DFT results

r2SCAN on HSE06 geometries run on wurtzite AlN (P6₃mc), (B_Al + C_N) complex, charge 0, spin 1/2, about C1 symmetry, nucleus: N with 4 Al at 1.89 to 1.91 Å, 3.03 Å from the atom with the most spin (remark: in a test radical the isotropic part was over 25% off the all-electron value) finished: ¹⁴N Fermi contact hyperfine constant = 8.12 MHz, ¹⁴N anisotropic hyperfine constant b (A∥ = a + 2b) = 2.98 MHz
DFT-HSE06 run on hexagonal GaN, (Zn_Ga + Zn_Ga) complex, charge 0, spin 1, about Cs symmetry, nucleus: N with 3 Ga at 1.92 to 1.94 Å and 1 Zn at 2.02 Å, 3.21 Å from the atom with the most spin, mean of 2 alike (remark: probably depends on the cell's size) finished: ¹⁴N Fermi contact hyperfine constant = 4.79 MHz, ¹⁴N anisotropic hyperfine constant b (A∥ = a + 2b) = 2.90 MHz, net spin within the atom's Voronoi cell = 0.142 electrons, N_s↑ − N_s↓ in the atom's PAW sphere = 0.005 electrons, l = 1 component of the spin population in the atom's PAW sphere = 0.103 electrons
DD-PBE0 on HSE06 geometries run on zinc-blende BN, (C_B + Hᵢ) complex, charge +1, spin 1/2, about C3v symmetry, nucleus: N with 1 H at 1.04 Å and 3 B at 1.53 Å, 2.31 Å from the atom with the most spin finished: ¹⁴N Fermi contact hyperfine constant = 35.4 MHz, ¹⁴N anisotropic hyperfine constant b (A∥ = a + 2b) = 14.0 MHz, e²Qq/h (¹⁴N) = 0.76 MHz, net spin within the atom's Voronoi cell = 0.195 electrons